Calculated properties

Compound  Space group  Method  B/G  Longitudinal acoustic velocity [km/s]  vt [km/s]  Mean acoustic wave velocity [km/s]  Debye characteristic temperature [K]  κL,min [W/(m·K)]
RbCd(CO3)F  P-6m2  r2SCAN  2.69  4.71  2.35  2.64  321  0.88
Sn2TeS6  P-31m  r2SCAN+rVV10  1.73  3.67  2.10  2.33  241  0.53